Calculated properties

ordered SnS0.5Se1.5 [Cm, #8], sheet, 2 ML by LDA (remark: doubtful) => VBM depth below vacuum 6.16 eV
PbCdSeTe(11-20) surface [R3m, #160], 4.4 Å thick layer by WC => VBM depth below vacuum 5.27 eV